Calculated properties

Q: What does r2SCAN+rVV10 give for NbNiTe₂ (Pmna)?
A: The ρ is 7.42 g/cc, the energy relative to competing phases is -35 meV per atom, the atomization energy per atom is 4.67 eV per atom and the N(EF) is 0.49 per eV per atom.

Task: estimate the r2SCAN+rVV10 result for HfIBr (Pnma).
Answer: ρ 7.56 g/cc, energy relative to competing phases 58 meV per atom and atomization energy per atom 4.29 eV per atom

Task: estimate the r2SCAN result for Rb2HfOF4 (P4/mmm).
Answer: ρ 4.53 g/cc, energy relative to competing phases 10 meV per atom and atomization energy per atom 5.28 eV per atom

Q: What does r2SCAN give for SrLu₂HfO₆ (R3)?
A: The ρ is 8.56 g/cc and the atomization energy per atom is 7.07 eV per atom.

Q: What does r2SCAN give for KFe₂F₇ (I4/mmm)?
A: The ρ is 3.90 g/cc, the energy relative to competing phases is 82 meV per atom and the atomization energy per atom is 4.30 eV per atom.

Task: estimate the PBE result for Li6NH3 (R-3).
Answer: ρ 0.89 g/cc, energy relative to competing phases 67 meV per atom and atomization energy per atom 2.51 eV per atom

Task: estimate the r2SCAN result for Hf₂TiN₄ (Fd3̄m).
Answer: ρ 8.76 g/cc, energy relative to competing phases 103 meV per atom and atomization energy per atom 6.93 eV per atom

Q: What does r2SCAN+rVV10 give for CeSnI6 (P-31c)?
A: The ρ is 5.03 g/cc, the energy relative to competing phases is 86 meV per atom and the atomization energy per atom is 3.04 eV per atom.

Task: estimate the PBE result for La₂MnCo₆ (I4₁/amd).
Answer: ρ 8.27 g/cc, energy relative to competing phases 106 meV per atom, atomization energy per atom 4.67 eV per atom and N(EF) 1.18 per eV per atom

Q: What does r2SCAN give for ZrWCo₄Ga₂ (P4/mmm)?
A: The ρ is 10.25 g/cc, the energy relative to competing phases is -8 meV per atom, the atomization energy per atom is 5.05 eV per atom and the N(EF) is 0.19 per eV per atom.

Q: What does r2SCAN give for Li₂NiSi₃ (R3̄m)?
A: The ρ is 3.23 g/cc, the atomization energy per atom is 3.88 eV per atom and the N(EF) is 0.30 per eV per atom.

Task: estimate the r2SCAN result for KAgF₄ (I4/mcm).
Answer: ρ 3.76 g/cc, energy relative to competing phases -75 meV per atom and atomization energy per atom 3.13 eV per atom
In the lab, it shows a density of 3.81 g/cm³ (KBrF4 type, powder, X-ray density).

Q: What does r2SCAN give for Eu₂Si (Pnma)?
A: The ρ is 6.30 g/cc, the energy relative to competing phases is -7 meV per atom, the atomization energy per atom is 3.54 eV per atom and the N(EF) is 0.26 per eV per atom.

Task: estimate the r2SCAN result for EuPt4In (F-43m).
Answer: ρ 15.59 g/cc, energy relative to competing phases 11 meV per atom, atomization energy per atom 5.33 eV per atom and N(EF) 0.58 per eV per atom

Task: estimate the r2SCAN result for NaClO₄ (F4̄3m).
Answer: ρ 1.32 g/cc, energy relative to competing phases 135 meV per atom and atomization energy per atom 2.87 eV per atom
When NaClO4 (Cmcm) is measured, the cohesive energy is 2.818 eV per atom. When NaClO4 (orthorhombic, Cmcm) is measured, the density is 2.5 g/cm³ (single crystal).

Task: estimate the PBE result for PbIn₄Te₃ (I4/mcm).
Answer: ρ 6.81 g/cc, energy relative to competing phases 34 meV per atom, atomization energy per atom 2.67 eV per atom and N(EF) 0.058 per eV per atom

Task: estimate the r2SCAN result for Ca₂Zn₃Ge (P6/mmm).
Answer: ρ 4.62 g/cc, energy relative to competing phases 54 meV per atom, atomization energy per atom 2.49 eV per atom and N(EF) 0.37 per eV per atom

Q: What does PBEsol give for RbNb2O4 (Cmc21)?
A: The ρ is 5.28 g/cc and the N(EF) is 0.52 per eV per atom.

Q: What does PBE give for Ca₅Ni₂B₄N₆ (C2) (no spin)?
A: The ρ is 3.24 g/cc, the atomization energy per atom is 5.44 eV per atom and the N(EF) is 0.05 per eV per atom.

Task: estimate the r2SCAN result for Li₅CuS₃ (Pm).
Answer: ρ 2.38 g/cc, energy relative to competing phases 94 meV per atom and atomization energy per atom 3.50 eV per atom

Task: estimate the r2SCAN result for Li₃CaMnN₃ (R3̄).
Answer: ρ 3.04 g/cc, energy relative to competing phases -28 meV per atom and atomization energy per atom 3.86 eV per atom

Task: estimate the r2SCAN+U result for Ni9O10 (Cmmm).
Answer: ρ 6.41 g/cc and N(EF) 0.38 per eV per atom

Task: estimate the r2SCAN result for NaMnSeS (Pmmn).
Answer: ρ 3.87 g/cc, energy relative to competing phases -6 meV per atom and atomization energy per atom 3.52 eV per atom

Q: What does r2SCAN+rVV10 give for CsGdZnSe₃ (Cmcm)?
A: The ρ is 5.46 g/cc, the energy relative to competing phases is -24 meV per atom and the atomization energy per atom is 4.12 eV per atom.
Experimentally, it has a density of 5.439 g/cm³ (orthorhombic, 153 K, X-ray density).